Simulation summary

Crystal, Space group, observed, Method, Calculated direct band gap [eV]
LuPO4, I41/a, LuPO4 (I41/amd): band gap = 8.27 eV (approximate value), DFT-PBEsol, 5.865